{"compound": "MoZr5N5", "space_group": "C2/m", "method": "DFT-PBEsol", "electronic density of states near the Fermi level (within about 0.4 eV) [states/eV per atom]": 0.504}
{"compound": "K4CuBr5", "space_group": "R3m", "method": "DFT-PBEsol", "V/N [A^3/atom]": 40.4}
{"compound": "Ba3Nb2SnO9", "space_group": "P-3m1", "system": "(10-10) in-plane biaxial strain of -1%", "method": "PBEsol+DMFT", "maximum PM-phase persistent d-shell moment [Bohr magnetons]": 0.392, "largest unscreened (instantaneous) d-shell local moment [Bohr magnetons]": 1.499, "quasiparticle mass renormalisation": 1.408}
{"compound": "Sr2CoGe", "space_group": "R3m", "method": "DFT-PBEsol", "remark": "without LO-TO splitting", "ω_max(Γ) [cm^-1]": 236}
{"compound": "Ni5LiP", "space_group": "P4/mmm", "system": "uniaxially strained by +4.5% along [110], zero transverse strain", "method": "PET-OMat-S (machine-learned potential)", "strain energy [meV per atom]": 16.65, "uniaxial tensile stress (negative in compression) [GPa]": 9.631}
{"compound": "Ba4TiRuO8", "space_group": "Cmmm", "system": "at the lattice parameters of Sr4TiRuO8", "method": "DFT-PBEsol", "net magnetic moment μ [μB per atom]": 0.14}
{"compound": "Cd2Hg2STe3", "space_group": "P3m1", "system": "-0.5% biaxial strain in the (0001) plane", "method": "Stillinger-Weber (force field)", "strain energy [meV per atom]": 0.423, "avg. in-plane stress (+ = tension) [GPa]": -0.434}
{"compound": "PdNi2Cu2In", "space_group": "P3m1", "method": "DFT-PBEsol", "V/N [A^3/atom]": 12.9}
{"compound": "Ta2Nb2CrN5", "space_group": "P-6m2", "method": "DFT-PBEsol", "formation enthalpy [eV per atom]": -1.16}
{"compound": "NbIrGe", "space_group": "P-42m", "method": "GAM", "formation enthalpy [eV per atom]": 0.01}
{"compound": "Co4PtPd4", "space_group": "I4/mmm", "method": "MACE-MPA-0 (machine-learned potential)", "bulk modulus B0 [GPa]": 188}
{"compound": "DyCo3B2", "space_group": "P6/mmm", "method": "DFT-HSE06", "near-EF spin polarization [%]": 5.65, "largest atomic spin magnetic moment [Bohr magnetons]": 4.973}